Calculated properties

compound, case, theory, remark, result
"HfO₂(1̄11) (monoclinic, hydroxylated, terminal OH 2.3/nm², bridging OH 2.3/nm²)", "HfCl4 adsorbed on a full inhibitor layer of (dimethylamino)trimethylsilane (bound by SiMe3(NMe2) + H* → SiC3H9* + C2H7N; 3.1 per nm²), 1.31 nm² surface unit cell, gas-phase pressure of 10 Pa", transition-state theory on HSE06-D3(BJ)//r2SCAN+rVV10, not checked against measurements; with estimated vibrations, "log10 of the equilibrium fractional coverage by the intact molecule, ignoring reactions (250 °C) -9.1"
"H-capped silicon (100)-(2×1) surface, one H on each atom of the dimers", "reaction Si-H* + Mo(NtBu)2(NMe2)2 → Si-Mo(NtBu)2(NMe2)* + HNMe2 (Mo(NtBu)2(NMe2)2 = bis(tert-butylimido)bis(dimethylamido)molybdenum), slab cell with a surface area of 2.36 nm²", HSE06-D3(BJ)//r2SCAN+rVV10, r2SCAN+rVV10 missed its lab check on barriers; a higher saddle may lie on the way, activation barrier (from the adsorbed state) 0.56 eV; transition-state energy (relative to the separated reactants) -0.28 eV
amorphous Si3N4 with 4.3 NH2 and 4.3 NH per nm², "bis(1-dimethylamino-2-propoxo)nickel adsorbed, 2.33 nm² cell", HSE06-D3(BJ)//r2SCAN+rVV10, "not checked against measurements; a lower, reacted state exists; one patch of a glass that a learned potential made; the slab has a lower form", molecular adsorption energy (negative if bound) -1.30 eV
clean Cu(111), "reaction HfCl4 → HfCl3* + Cl* at a full inhibitor layer of 1,3-diisopropylimidazol-2-ylidene (bound by IiPr → IiPr*; 1.3 per nm²), less one molecule per cell,, slab cell with a surface area of 1.48 nm²", optB88-vdW//r2SCAN+rVV10, not checked against measurements, "transition-state energy (relative to the separated reactants) -1.05 eV; activation barrier (from the adsorbed state) 0.20 eV; shift of the transition-state energy by the inhibitor (inhibited less uninhibited surface, each at its best site) -0.34 eV; reaction energy (from the separated reactants to the adsorbed products) -1.13 eV"
"hydroxylated monoclinic ZrO2(-111), with 4.5 bridging OH per nm²", "H2O adsorbed on a full inhibitor layer of ethanol (bound by EtOH + OH* → C2H5O* + H2O; 4.5 per nm²), 1.33 nm² cell", transition-state theory on ωB97M-V//r2SCAN+rVV10, r2SCAN+rVV10 missed its lab check on layers' densities and losses, Arrhenius activation energy of molecular desorption (250 °C) 1.15 eV; log10 of the rate constant of molecular desorption in s⁻¹ (150 °C) 3.2; log10 of the rate constant of molecular desorption in s⁻¹ (250 °C) 5.8; log10 of the rate constant of molecular desorption in s⁻¹ (350 °C) 7.6; log10 of the rate constant of molecular desorption in s⁻¹ (450 °C) 8.9
bare TiN(100) slab, "H2O adsorbed on a full inhibitor layer of butylphosphonic acid (bound by BuPO3H2 → PC4H10O3* + ½ H2; 5.6 per nm²), 1.78 nm² surface unit cell, gas-phase pressure of 10 Pa", transition-state theory on optB88-vdW//r2SCAN+rVV10, r2SCAN+rVV10 missed its lab check on layers' densities and losses; its electronic state is in doubt, "log10 of the equilibrium fractional coverage by the intact molecule, ignoring reactions (250 °C) -8.0"
clean W(110), "reaction MoO2Cl2 → MoOCl2* + O* at a full inhibitor layer of butanethiol (bound by BuSH → C4H9S* + ½ H2; 6.1 per nm²), 1.48 nm² surface unit cell, gas-phase pressure of 10 Pa", transition-state theory on optB88-vdW//r2SCAN+rVV10, "not checked against measurements; from a constrained structure, not a true saddle; the adsorbed precursor is ionized, so this holds only at about one per cell; the inhibitors move aside, over an unknown barrier; the top may be a constrained point on the way into the layer; with estimated vibrations", "log10 of the net rate per site in s⁻¹, ignoring competing reactions (250 °C) -22.2; log10 of the net rate per site in s⁻¹, ignoring competing reactions (400 °C) -17.3; log10 of the net rate per site in s⁻¹, ignoring competing reactions (550 °C) -14.2"
amorphous Al2O3 with 7.2 OH per nm², "reaction C6H15OSi* + H2 → C6H16OSi + H* at a full inhibitor layer of butyl(dimethylamino)dimethylsilane (bound by SiMe2(nBu)(NMe2) + H* → SiC6H15* + C2H7N; 2.7 per nm²), 1.11 nm² cell", optB88-vdW//r2SCAN+rVV10, r2SCAN+rVV10 missed its lab check on layers' densities and losses; one patch of a glass that a learned potential made; the slab has a lower form, activation barrier (from the adsorbed state) 1.93 eV; transition-state energy (relative to the separated reactants) 1.85 eV; reaction energy (from the separated reactants to the adsorbed products) 1.81 eV; reaction energy (from the separated reactants to the separated products) 2.49 eV; desorption energy of the gaseous product 0.68 eV
amorphous InGaZnO₄ with 6.9 OH/nm², "reaction O-H* + MoF6 → O-MoF5* + HF (with that O pulled off the surface in the product's settled form), 1.16 nm² surface unit cell, gas-phase pressure of 10 Pa", transition-state theory on optB88-vdW//r2SCAN+rVV10, "not checked against measurements; a lower, reacted state exists; one patch of a glass that a learned potential made; other bonds change too; the slab has a lower form; with estimated vibrations", Arrhenius activation energy of desorption of the gaseous product (250 °C) 0.87 eV; log10 of the rate constant of desorption of the gaseous product in s⁻¹ (250 °C) 8.0
"dried amorphous SiO2, with strained, exposed Si and 1.4 free OH per nm²", "reaction [C4H9S]* + Ru(EtCp)2 → EtCp* + [C4H9S]Ru(EtCp) (Ru(EtCp)2 = bis(ethylcyclopentadienyl)ruthenium) at a full inhibitor layer of butanethiol (bound by BuSH → C4H9S* + H*; 0.7 per nm²), 1.45 nm² cell", optB88-vdW//r2SCAN+rVV10, not checked against measurements; one patch of a glass that a learned potential made; the slab has a lower form, reaction energy (from the separated reactants to the adsorbed products) 0.50 eV; reaction energy (from the separated reactants to the separated products) 2.11 eV
"bare (010) surface plane of NiSi (Pnma indexing, shortest cell edge along b)", "tricarbonyl(trimethylenemethane)ruthenium adsorbed on a full inhibitor layer of butanethiol (bound by BuSH → C4H9S* + H*; 4.4 per nm²), less one molecule per cell,, 1.13 nm² surface unit cell, gas-phase pressure of 10 Pa", transition-state theory on optB88-vdW//r2SCAN+rVV10, not checked against measurements; a better pose may have been missed; the reference layer relaxed to a lower form; the slab has a lower form; with estimated vibrations, "log10 of the equilibrium fractional coverage by the intact molecule, ignoring reactions (250 °C) -10.9"
clean Ru(0001), "reaction Ru(tmm)(CO)3 → C7H5O3Ru* + H* (by C-H scission; Ru(tmm)(CO)3 = tricarbonyl(trimethylenemethane)ruthenium) at a full inhibitor layer of diethyl sulfide (bound by Et2S → C2H5S* + C2H5*; 2.5 per nm²), 1.57 nm² surface unit cell, gas-phase pressure of 10 Pa", transition-state theory on r2SCAN+rVV10, "not checked against measurements; from a constrained structure, not a true saddle; the inhibitors move aside, over an unknown barrier; the top may be a constrained point on the way into the layer; with estimated vibrations", log10 of the prefactor of the reaction from the adsorbed state in s⁻¹ (250 °C) 12.8; log10 of the rate constant of the reaction from the adsorbed state in s⁻¹ (250 °C) 3.3
"Mo(110), with half a layer of O in threefold hollows (2×1)", "reaction Hf(NMe2)4 → C8H23HfN4* + H* (by C-H scission, on the surface's metal atoms; Hf(NMe2)4 = tetrakis(dimethylamido)hafnium) at a full inhibitor layer of butanethiol (bound by BuSH → C4H9S* + ½ H2; 5.0 per nm²), less one molecule per cell,, 1.82 nm² cell, gas at 10 Pa", transition-state theory on rev-vdW-DF2//r2SCAN+rVV10, "not checked against measurements; an unconfirmed saddle; the inhibitors move aside, over an unknown barrier; the reference layer relaxed to a lower form; with estimated vibrations", Arrhenius activation energy of the reaction from the adsorbed state (250 °C) 1.68 eV; log10 of the rate constant of the reaction from the adsorbed state in s⁻¹ (250 °C) -8.4; log10 of the reaction probability per collision (250 °C) -22.7
"amorphous MoO3 with 4.1 OH per nm² (a model of molybdenum's native oxide), carrying the product of O-H* + Ru(EtCp)2 → O-Ru(EtCp)* + EtCpH", "reaction Ru(EtCp)* + H2 → RuH* + EtCpH, slab cell with a surface area of 1.46 nm²", r2SCAN+rVV10, "not checked against measurements; from a constrained structure, not a true saddle; one patch of a glass that a learned potential made", transition-state energy (relative to the separated reactants) -0.03 eV
clean Ir(111), "reaction RuCp2 → C10H9Ru* + H* (by C-H scission; RuCp2 = bis(cyclopentadienyl)ruthenium), slab cell with a surface area of 1.02 nm²", rev-vdW-DF2//r2SCAN+rVV10, r2SCAN+rVV10 missed its lab check on barriers; a higher saddle may lie on the way; crowded by its periodic images; the adsorbed molecule has a nearly broken bond, activation barrier (from the adsorbed state) 1.35 eV
"disordered RuO₂ layer on Ru(0001), with 3.8 OH per nm² (a model of ruthenium's native oxide)", "reaction [C5H7O2]* + MoCl5 → Cl* + [C5H7O2]MoCl4* at a full inhibitor layer of acetylacetone (enol) (bound by Hacac + OH* → C5H7O2* + H2O; 2.5 per nm²), 1.57 nm² surface unit cell, gas-phase pressure of 10 Pa", transition-state theory on rev-vdW-DF2//r2SCAN+rVV10, "not checked against measurements; from a constrained structure, not a true saddle; its electronic state is in doubt; one patch of a glass that a learned potential made; the top may be a constrained point on the way into the layer; with estimated vibrations", log10 of the rate constant of the reaction from the adsorbed state in s⁻¹ (400 °C) -3.2
"hydroxylated rutile SnO₂(110) surface, terminal OH density 4.7 nm⁻² and bridging OH density 4.7 nm⁻²", "reaction O-H* + MoO2Cl2 → O-MoO2Cl* + HCl at a full inhibitor layer of (dimethylamino)trimethylsilane (bound by SiMe3(NMe2) + H* → SiC3H9* + C2H7N; 2.3 per nm²), slab cell with a surface area of 1.29 nm²", rev-vdW-DF2//r2SCAN+rVV10, "not checked against measurements; from a constrained structure, not a true saddle; sensitive to the slab's thickness; the products lie above the transition state", "transition-state energy (relative to the separated reactants) 0.66 eV; shift of the transition-state energy by the inhibitor (inhibited less uninhibited surface, each at its best site) 0.63 eV"
"amorphous WO3 with 4.1 OH per nm² (a model of tungsten's native oxide), carrying the product of O-H* + Ru(dmbd)(CO)3 → O-Ru(CO)3(dmbd·H)*", "reaction Ru(CO)3(dmbd·H)* + H2 → RuH(CO)3* + dmbd·H2, slab cell with a surface area of 1.46 nm²", optB88-vdW//r2SCAN+rVV10, not checked against measurements; one patch of a glass that a learned potential made, reaction energy (from the separated reactants to the separated products) 0.04 eV
bare β-Mo2N(001), "reaction HfCl4 → HfCl3* + Cl*, 1.44 nm² cell, gas at 10 Pa", transition-state theory on optB88-vdW//r2SCAN+rVV10, r2SCAN+rVV10 missed its lab check on sticking probabilities; its electronic state is in doubt; r2SCAN+rVV10's magnetism here may be an artefact; the slab has a lower form, "Arrhenius activation energy of the reaction from the adsorbed state (250 °C) 0.84 eV; log10 of the rate constant of the reaction from the adsorbed state in s⁻¹ (250 °C) 5.3; log10 of the forward rate per site in s⁻¹, ignoring the reverse reaction (250 °C) 4.1"
"Si0.5Ge0.5(100)-(2×1), with one H on each dimer atom", "reaction Si-H* + SiH3Cl → Si-Cl* + SiH4, 1.22 nm² cell", HSE06-D3(BJ)//r2SCAN+rVV10, r2SCAN+rVV10 missed its lab check on barriers; one random arrangement of the alloy, activation barrier (from the adsorbed state) 1.70 eV; transition-state energy (relative to the separated reactants) 1.29 eV
Co(0001) with 1 ML of H in fcc hollow sites, "MoCl5 adsorbed, slab cell with a surface area of 0.84 nm²", transition-state theory on r2SCAN+rVV10, not checked against measurements; a structure isn't fully relaxed; another reaction may be faster; the adsorbed molecule has a nearly broken bond, Arrhenius activation energy of molecular desorption (250 °C) 0.83 eV; log10 of the prefactor of molecular desorption in s⁻¹ (250 °C) 17.0; log10 of the rate constant of molecular desorption in s⁻¹ (150 °C) 7.1; log10 of the rate constant of molecular desorption in s⁻¹ (250 °C) 9.0; log10 of the rate constant of molecular desorption in s⁻¹ (350 °C) 10.3; log10 of the rate constant of molecular desorption in s⁻¹ (450 °C) 11.1
"AlN(0001), with NH2 on three in four of the top Al atoms and NH3 on the rest, carrying the product of N-H* + Mo(NMe2)4 → N-Mo(NMe2)3* + HNMe2", "H2 adsorbed, slab cell with a surface area of 1.00 nm²", transition-state theory on HSE06-D3(BJ)//r2SCAN+rVV10, not checked against measurements; the polar slab has an unscreened field; the precursor's own reaction is doubtful; the reference surface relaxed to a lower form, Arrhenius activation energy of molecular desorption (250 °C) 0.01 eV; log10 of the rate constant of molecular desorption in s⁻¹ (150 °C) 12.2; log10 of the rate constant of molecular desorption in s⁻¹ (250 °C) 12.3; log10 of the rate constant of molecular desorption in s⁻¹ (350 °C) 12.3; log10 of the rate constant of molecular desorption in s⁻¹ (450 °C) 12.3